ωB97M-V/SMD//B3LYP-D4 run on Si–O bond cleavage in Si(OH)3-OPO(OH)2 (a cluster model of phosphosilicate glass) by H2F3⁻ in aqueous solution, 3 additional explicit water molecules, 1 M etchant, associative mechanism (remark: this method missed its lab check; the change with temperature is unreliable) finished: Gibbs energy of activation at 80 °C taken as the largest increase from the reactants or any preceding minimum = 38.4 kJ mol⁻¹, log10(k_Eyring/s⁻¹) per bond at 80 °C with 1 mol/L etchant = 7.2
ωB97M-V/SMD//B3LYP-D4 run on the aqueous cleavage of the Si-Ge bond of Si(OH)2-Ge on an edge of a ten-atom cage cut from silicon and capped with H, as on a (100) face, with Si elsewhere (a cluster model of SiGe) by OH⁻, 3 further explicit waters, etchant at 1 mol/L, associative path (remark: this method missed its lab check; the change with temperature is unreliable; ωB97M-V's barriers for Ge and SiGe are far above those from measured etch rates) finished: Gibbs energy of activation at 80 °C taken as the largest increase from the reactants or any preceding minimum = 62.2 kJ mol⁻¹, log10(k_Eyring/s⁻¹) per bond at 80 °C with 1 mol/L etchant = 3.7